Simulation summary

AlAs | r2SCAN | theoretical smallest direct band-gap energy Eg,dir 2.63 eV; vs experiment: smallest direct gap = 3.13 eV
TaW2Co2NiB3 in P2_1/c, monoclinic | r2SCAN | shear modulus 201 GPa | Young modulus 502 GPa
NaZnGe in P4/nmm | r2SCAN | calculated density 4.42 g/cm³ | signed distance to the hull of all other phases (positive above) 35 meV/atom | E_coh 2.27 eV per atom | density of states at the Fermi level 0.33 per eV per atom
Y2CdF8 in P2_1/c, monoclinic | r2SCAN | magnetic moment 0.0 μ_B/atom